Simulation summary

- orthorhombic antimony selenide: revPBE+D3 ΔHf -0.27 eV atom⁻¹; vs measured: formation enthalpy -128.7 kJ/mol (298.15 K, weighted average of two determinations, calorimetry)
- HfAu₂ (I4/mmm, No. 139): HSE06, corrected for spin-orbit coupling ΔHf -0.61 eV atom⁻¹
- Rb₂Cu₂TiS₄ (P4₂/mcm, No. 132): PBEsol ΔHf -1.09 eV atom⁻¹
- marcasite-type ruthenium diarsenide (Pnnm, No. 58): HSE06 ΔHf -0.58 eV atom⁻¹